DFT results

Formula & System & Theory & Remark & Result \\
\hline
α-cristobalite SiO$_2$(101) with 4.9 Q³ silanols/nm² & C atom (in a molecule with no bond to the surface; bonded to 2 C and 2 Co) of intact adsorbed dicobalt hexacarbonyl tert-butylacetylene, adsorption density 0.61 nm⁻² & r²SCAN ΔSCF on r²SCAN+rVV10 geometries & its lab check passed, but had no case like this & binding energy E$_b$ of the carbon 1s level with respect to the vacuum level of the surface without adsorbates (calibrated to one measured line) 289.94 eV \\
($\bar{1}$11)-oriented monoclinic HfO$_2$ after surface hydroxylation (2.3 × 10¹⁴ terminal and 2.3 × 10¹⁴ bridging OH groups/cm²) & C atom (bonded to H, 2 C and Hf; one of 10 alike) of intact adsorbed HfCp2Me2, adsorption density 0.76 nm⁻² & PBEsol ΔSCF on r²SCAN+rVV10 geometries & its lab check passed, but had no case like this & binding energy E$_b$ of the carbon 1s level with respect to the vacuum level of the surface without adsorbates (calibrated to one measured line) 290.07 eV \\
Si(100)-2×1 surface saturated with H–Si–Si–OH dimers, all oriented the same way within a row & C atom (in C12H31MoN4; bonded to 3 H and N; C-N 1.47 Å; one of 2 alike) of reacted Mo(NtBu)2(NMe2)2 (turned into C12H31MoN4 (with H from the slab, on O)), adsorption density 0.42 nm⁻² & r²SCAN ΔSCF on r²SCAN+rVV10 geometries & its lab check passed, but had no case like this; the surface is metastable, as it has a lower form; other products may be lower & binding energy E$_b$ of the carbon 1s level with respect to the vacuum level of the surface without adsorbates (calibrated to one measured line) 289.94 eV \\
bare Mo(110) & C atom (in C10H9Ni; bonded to H and 2 C, and to 3 Mo of the surface) of reacted NiCp2 (split into C10H9Ni (on Mo) and H (on Mo)), coverage 0.89 per nm² & r²SCAN ΔSCF on r²SCAN+rVV10 geometries & its lab check passed, but had no case like this; other products may be lower & C 1s binding energy (referenced to the Fermi level, calibrated to one measured line) 284.46 eV \\
clean (100) surface of MgO & C atom (bonded to 3 F and C; C-F 1.32 to 1.37 Å, C-C 1.54 Å) of intact adsorbed hexafluoroacetylacetone (enol), adsorption density 0.71 nm⁻² & PBEsol ΔSCF on r²SCAN+rVV10 geometries & its lab check passed, but had no case like this; at best metastable, as a reacted form is lower; a bond of the surface opens; less sure, as electrons probably drifted into a level that the hole pulls down & binding energy E$_b$ of the carbon 1s level with respect to the vacuum level of the surface without adsorbates (calibrated to one measured line) 296.63 eV \\
adsorbate-free Ir (111) facet & C atom (in C11H10Co2O5; bonded to O and Co, and to Ir of the surface; one of 2 alike) of the adsorbed product of the step CCTBA → CO* + C11H10Co2O5* (CCTBA dissociates at its Co-C bond), adsorption density 0.98 nm⁻² & PBEsol ΔSCF on r²SCAN+rVV10 geometries & its lab check passed, but had no case like this; the product may have lower forms & C 1s binding energy (referenced to the Fermi level, calibrated to one measured line) 285.71 eV \\
surface-hydroxylated (0001) α-Al$_2$O$_3$ (areal density of bridging OH = 15.3 nm⁻²) & C atom (in a molecule with no bond to the surface; bonded to H and 2 N; C-N 1.33 to 1.35 Å) of intact adsorbed 1,2,4-triazole, adsorption density 0.73 nm⁻² & HSE06 ΔSCF on r²SCAN+rVV10 geometries & - & binding energy E$_b$ of the carbon 1s level with respect to the vacuum level of the surface without adsorbates (calibrated to one measured line) 290.93 eV \\
bare (10$\bar{1}$0) facet of hexagonal wurtzite ZnO & C atom (in C6H18N3Sn; bonded to 3 H and N; one of 6 alike) of the adsorbed product of the step Sn(NMe2)4 → Sn(NMe2)3* + NMe2*, adsorption density 0.75 nm⁻² & HSE06 ΔSCF on r²SCAN+rVV10 geometries & its lab check passed, but had no case like this; the product may have lower forms & binding energy E$_b$ of the carbon 1s level with respect to the vacuum level of the surface without adsorbates (calibrated to one measured line) 291.40 eV \\
C-type (bixbyite) Y$_2$O$_3$(111) without adsorbates & C atom (in C2H5O; bonded to 3 H and C) of reacted EtOH (split into C2H5O (on Y) and H (on O)), adsorption density 0.52 nm⁻² & PBEsol ΔSCF on r²SCAN+rVV10 geometries & its lab check passed, but had no case like this; other products may be lower & binding energy E$_b$ of the carbon 1s level with respect to the vacuum level of the surface without adsorbates (calibrated to one measured line) 290.15 eV \\
amorphous Ta2O5 with 4.7 OH per nm² & C atom (in C8H26HfN4; bonded to 3 H and N; C-N 1.45 Å; one of 7 alike) of reacted Hf(NMe2)4 (turned into C8H26HfN4 (with H2 from the slab, on O)), coverage 0.79 per nm² & r²SCAN ΔSCF on r²SCAN+rVV10 geometries & its lab check passed, but had no case like this; one small patch, and a learned potential made the glass; the surface is metastable, as it has a lower form; other products may be lower & binding energy E$_b$ of the carbon 1s level with respect to the vacuum level of the surface without adsorbates (calibrated to one measured line) 290.83 eV \\
bare Ge(100), with buckled dimers (p(2×2)) & C atom (bonded to O and 2 Co) of intact adsorbed dicobalt hexacarbonyl tert-butylacetylene, coverage 0.78 per nm² & r²SCAN ΔSCF on r²SCAN+rVV10 geometries & its lab check passed, but had no case like this; partly dissociated, with a bond stretched by over 18%; less sure, as electrons probably drifted into a level that the hole pulls down & binding energy E$_b$ of the carbon 1s level with respect to the vacuum level of the surface without adsorbates (calibrated to one measured line) 291.37 eV \\
hydroxylated anatase TiO2(001), with 4.7 terminal OH per nm² & C atom (bonded to N and 2 C; C-N 1.35 Å, C-C 1.40 to 1.41 Å) of intact adsorbed benzotriazole, coverage 0.78 per nm² & HSE06 ΔSCF on r²SCAN+rVV10 geometries & its lab check passed, but had no case like this; the real surface's full reconstruction is left out & binding energy E$_b$ of the carbon 1s level with respect to the vacuum level of the surface without adsorbates (calibrated to one measured line) 291.85 eV \\
bare (010)-oriented β-Ga$_2$O$_3$ surface & C atom (in C4H10Ga; bonded to 3 H and C; 2.4 Å above the adsorbate-free surface's top heavy atom) of reacted GaEt3 (split into C4H10Ga (on O) and C2H5 (on Ga)), adsorption density 0.73 nm⁻² & HSE06 ΔSCF on r²SCAN+rVV10 geometries & its lab check passed, but had no case like this; the surface is metastable, as it has a lower form; other products may be lower & binding energy E$_b$ of the carbon 1s level with respect to the vacuum level of the surface without adsorbates (calibrated to one measured line) 290.10 eV \\
OH-terminated m-ZrO$_2$($\bar{1}$11) (4.5 bridging OH nm⁻²) & C atom (bonded to 2 H, C and S) of intact adsorbed BuSH, adsorption density 0.75 nm⁻² & PBEsol ΔSCF on r²SCAN+rVV10 geometries & its lab check passed, but had no case like this; at best metastable, as a reacted form is lower; a bond of the surface opens & binding energy E$_b$ of the carbon 1s level with respect to the vacuum level of the surface without adsorbates (calibrated to one measured line) 290.10 eV \\
bare (0001)-oriented β-Si$_3$N$_4$ surface & C atom (in C6H18N3Si; bonded to 3 H and N; C-N 1.50 Å; one of 4 alike) of reacted SiH(NMe2)3 (split into C6H18N3Si (on N and Si) and H (on N)), adsorption density 0.67 nm⁻² & PBEsol ΔSCF on r²SCAN+rVV10 geometries & its lab check passed, but had no case like this; the surface is metastable, as it has a lower form; other products may be lower & binding energy E$_b$ of the carbon 1s level with respect to the vacuum level of the surface without adsorbates (calibrated to one measured line) 291.19 eV \\
adsorbate-free Ru (0001) facet & C atom (bonded to 3 H and O) of intact adsorbed Hf(MeCp)2Me(OMe), adsorption density 0.63 nm⁻² & PBEsol ΔSCF on r²SCAN+rVV10 geometries & its lab check passed, but had no case like this; partly dissociated, with a bond stretched by over 18%; at best metastable, as a reacted form is lower & C 1s binding energy (referenced to the Fermi level, calibrated to one measured line) 285.87 eV \\
bare Co(0001) & C atom (bonded to 3 H and S) of intact adsorbed MeSO3H, coverage 1.19 per nm² & RPBE ΔSCF on r²SCAN+rVV10 geometries & its lab check passed, but had no case like this; at best metastable, as a reacted form is lower & C 1s binding energy (referenced to the Fermi level, calibrated to one measured line) 285.62 eV \\
clean C54-TiSi$_2$(001) & C atom (bonded to H and 2 C, and to Si of the surface) of intact adsorbed RuCp2, adsorption density 0.64 nm⁻² & PBEsol ΔSCF on r²SCAN+rVV10 geometries & its lab check passed, but had no case like this; the thin slab distorts; the surface is metastable, as it has a lower form; partly dissociated, with a bond stretched by over 18%; a bond of the surface opens & C 1s binding energy (referenced to the Fermi level, calibrated to one measured line) 284.30 eV \\
4H-SiC(0001) surface with one OH bonded to each topmost Si atom & C atom (bonded to H, O and 2 C) of intact adsorbed AlMe2(OiPr), adsorption density 1.02 nm⁻² & HSE06 ΔSCF on r²SCAN+rVV10 geometries & its lab check passed, but had no case like this; an idealized termination & binding energy E$_b$ of the carbon 1s level with respect to the vacuum level of the surface without adsorbates (calibrated to one measured line) 291.25 eV; XPS chemical shift of C 1s from the substrate component 3.40 eV \\
adsorbate-free Cu (111) facet & C atom (bonded to O and Co; one of 2 alike) of intact adsorbed dicobalt hexacarbonyl tert-butylacetylene, adsorption density 0.67 nm⁻² & r²SCAN ΔSCF on r²SCAN+rVV10 geometries & its lab check passed, but had no case like this; partly dissociated, with a bond stretched by over 18% & C 1s binding energy (referenced to the Fermi level, calibrated to one measured line) 286.14 eV \\
Si$_{0.5}$Ge$_{0.5}$(100)(2×1) surface with one hydrogen atom bonded to each end of every dimer & C atom (in C2H6In; bonded to 3 H and In; one of 2 alike) of the adsorbed product of the step Si-H* + InMe3 → Si-InMe2* + CH4, adsorption density 0.82 nm⁻² & PBEsol ΔSCF on r²SCAN+rVV10 geometries & its lab check passed, but had no case like this; one random arrangement of the alloy; the product may have lower forms & binding energy E$_b$ of the carbon 1s level with respect to the vacuum level of the surface without adsorbates (calibrated to one measured line) 288.21 eV \\
adsorbate-free W (110) facet & C atom (bonded to O and W; one of 3 alike) of intact adsorbed W(CO)6, adsorption density 0.88 nm⁻² & r²SCAN ΔSCF on r²SCAN+rVV10 geometries & its lab check passed, but had no case like this; partly dissociated, with a bond stretched by over 18%; at best metastable, as a reacted form is lower & C 1s binding energy (referenced to the Fermi level, calibrated to one measured line) 286.03 eV \\
AlN(0001), with three F for every four top Al atoms & C atom (bonded to H, N and C; C-N 1.35 Å, C-C 1.38 Å) of intact adsorbed pyridine, coverage 1.00 per nm² & HSE06 ΔSCF on r²SCAN+rVV10 geometries & its lab check passed, but had no case like this; the slab has an unscreened polarization field; the slab's own field lowers the top's lines by roughly 0.55 eV against the substrate's; a bond of the surface opens & binding energy E$_b$ of the carbon 1s level with respect to the vacuum level of the surface without adsorbates (calibrated to one measured line) 291.59 eV \\
structurally distorted (100)-oriented cubic TaN with a bare surface & C atom (bonded to 3 H and N; one of 6 alike) of intact adsorbed ZrCp(NMe2)3, adsorption density 0.65 nm⁻² & RPBE ΔSCF on r²SCAN+rVV10 geometries & its lab check passed, but had no case like this; the thin slab distorts; the surface is metastable, as it has a lower form; the slab is probably too thin, so it may be 0.4 eV off & C 1s binding energy (referenced to the Fermi level, calibrated to one measured line) 286.02 eV \\
clean (111) surface of Cu$_2$O & C atom (in C2H5Zn; bonded to 3 H and C, and to Cu of the surface) of reacted ZnEt2 (split into C2H5Zn (on Cu and O) and C2H5O (with O from the slab, with no bond to the surface)), adsorption density 0.81 nm⁻² & HSE06 ΔSCF on r²SCAN+rVV10 geometries & its lab check passed, but had no case like this; another termination may be more stable; the surface is metastable, as it has a lower form; includes a rearrangement of the slab; other products may be lower & binding energy E$_b$ of the carbon 1s level with respect to the vacuum level of the surface without adsorbates (calibrated to one measured line) 290.45 eV \\
clean (100) surface of TiN & C atom (bonded to 2 H and 2 F) of intact adsorbed CH2F2, adsorption density 0.86 nm⁻² & r²SCAN ΔSCF on r²SCAN+rVV10 geometries & its lab check passed, but had no case like this; the hole is probably overscreened in this small cell & C 1s binding energy (referenced to the Fermi level, calibrated to one measured line) 290.96 eV \\
bare diamond(100), with symmetric dimers (2×1) & C atom (in C2H5S; bonded to 2 H, C and S) of reacted EtSH (split into C2H5S (on C) and H (on C)), coverage 0.99 per nm² & r²SCAN ΔSCF on r²SCAN+rVV10 geometries & its lab check passed, but had no case like this; other products may be lower & binding energy E$_b$ of the carbon 1s level with respect to the vacuum level of the surface without adsorbates (calibrated to one measured line) 290.54 eV; XPS chemical shift of C 1s from the substrate component -0.41 eV; initial-state contribution to the C 1s core-level shift relative to the substrate peak -0.97 eV; ΔBE_final(C 1s) vs. substrate peak 0.56 eV \\
hydroxylated rutile SnO2(110), with 4.7 terminal OH and 4.7 bridging OH per nm² & C atom (in C2H5Ga; bonded to 2 H, C and Ga) of the adsorbed product of the step O-H* + O-GaEt2* → (O)2GaEt* + C2H6 (earlier: GaEt3 binds at O-H and loses Et as C2H6), coverage 0.78 per nm² & HSE06 ΔSCF on r²SCAN+rVV10 geometries & its lab check passed, but had no case like this; the product may have lower forms & binding energy E$_b$ of the carbon 1s level with respect to the vacuum level of the surface without adsorbates (calibrated to one measured line) 289.13 eV \\
bare (010) surface of NiSi (space group Pnma, b < a and b < c) & C atom (bonded to 3 H and B, and to Ni of the surface) of intact adsorbed BMe3, adsorption density 0.89 nm⁻² & r²SCAN ΔSCF on r²SCAN+rVV10 geometries & its lab check passed, but had no case like this; the thin slab distorts; the surface is metastable, as it has a lower form & C 1s binding energy (referenced to the Fermi level, calibrated to one measured line) 284.07 eV \\